DFT results

At the PBEsol level, the band of the C-C stretch of CH3 bonded to C (mixed with the wag of CH2 bonded to C and Si; one mode per cell) at the reacting site after the step O-H* + Si(nPr)Cl3 → O-Si(nPr)Cl2* + HCl on SiO2(101) (α-cristobalite, 4.9 single silanols/nm²) (lateral cell size 1.6 nm²) (remark: not checked against measurements; the product may have lower forms; rough, from few k-points) shows an IR intensity per cell summed over both in-plane directions of 14 km/mol.
According to rev-vdW-DF2, the band of the antisymmetric stretch of H bonded to two Ge (one mode per cell) at the reacting site after the step H* + H* → H2(g) (with both atoms from the first of two neighbouring top atoms that aren't dimerised (GeH-H and GeH-H); each site atom also has an outer H) on Ge(001)-2x1 with a chemisorbed H layer (lateral cell size 2.6 nm²) (remark: not checked against measurements; the product may have lower forms) has an integrated IR absorption intensity per cell, polarised along the surface normal of 0.0 km/mol.